Calculated properties

Tl2SrCrCl6 (space group P-1)
functional: r²SCAN+U+rVV10
electron effective mass: 3.40 mₑ

C12H26N8O10Pt (space group P-1)
functional: r²SCAN+rVV10
electron effective mass: 3.60 mₑ

AuPCl4 (space group P2_1/c)
functional: r²SCAN+rVV10
electron effective mass: 1.10 mₑ

RbAuBr2Cl (space group I4/mmm)
functional: r²SCAN+rVV10
electron effective mass: 0.14 mₑ

C6H6ClN3 (space group P2_1/c)
functional: r²SCAN+rVV10
electron effective mass: 3.80 mₑ

TlCaBr3 (space group Cmcm)
functional: r²SCAN+rVV10
electron effective mass: 0.51 mₑ

K6LiFe24S26Cl (space group Pmm2)
functional: r²SCAN
electron effective mass: 7.90 mₑ

LaCuOS (space group P4/nmm)
functional: r²SCAN
electron effective mass: 0.65 mₑ

NiO2 (space group P6_3/mmc)
functional: r²SCAN+U+rVV10
electron effective mass: 1.10 mₑ

CaThP2 (space group R-3m)
functional: r²SCAN+rVV10
electron effective mass: 0.29 mₑ

CaWO4 (space group P2_1/c)
functional: r²SCAN
electron effective mass: 0.57 mₑ

AgAlS2 (space group P3m1)
functional: r²SCAN
electron effective mass: 0.27 mₑ

Ca4SnTe5 (space group I4/mmm)
functional: r²SCAN+rVV10
electron effective mass: 0.19 mₑ

SrSn(SO4)2 (space group P-3)
functional: r²SCAN
electron effective mass: 1.80 mₑ

Rb2MnFe(CN)6 (space group R-3m)
functional: r²SCAN
electron effective mass: 7.70 mₑ

melilite-type Sr2ZnGe2OS6
functional: r²SCAN
electron effective mass: 0.32 mₑ

PtF4 (space group Cmce)
functional: r²SCAN+rVV10
electron effective mass: 2.10 mₑ

RbNaCdSe2 (space group P3m1)
functional: r²SCAN+rVV10
electron effective mass: 0.19 mₑ

C16H28CuN2O10S4 (space group P-1)
functional: r²SCAN+rVV10
electron effective mass: 1.90 mₑ

NHS2O4F2 (space group P2_1)
functional: r²SCAN+rVV10
electron effective mass: 0.71 mₑ

AuAlTe2 (space group P1)
functional: r²SCAN+rVV10
electron effective mass: 0.57 mₑ

Mn2Nb3VO12 (space group Pc)
functional: r²SCAN+U
electron effective mass: 9.90 mₑ

Tl3PmAc2Se6 (space group C2/m)
functional: r²SCAN+rVV10
electron effective mass: 0.83 mₑ

kröhnkite-type Na2Cd(SeO4)2·2H2O
functional: r²SCAN
electron effective mass: 0.49 mₑ

LaAgSnSe3 (space group Cmcm)
functional: r²SCAN+rVV10
electron effective mass: 0.52 mₑ

K3Er2YSe6 (space group C2/m)
functional: r²SCAN+rVV10
electron effective mass: 0.52 mₑ

Ca2HoUO6 (space group R3)
functional: r²SCAN+U
electron effective mass: 6.60 mₑ

Cs2TiIBr5 (space group I4mm)
functional: r²SCAN+rVV10
electron effective mass: 3.00 mₑ

NaOCN (space group R3m)
functional: r²SCAN
electron effective mass: 0.64 mₑ

LaInS3 (space group P2_1/m)
functional: r²SCAN+rVV10
electron effective mass: 1.00 mₑ

MgAl2Te3Se (space group P1)
functional: r²SCAN+rVV10
electron effective mass: 0.42 mₑ

Rb2CdSnBr6 (space group R-3)
functional: r²SCAN+rVV10
electron effective mass: 0.35 mₑ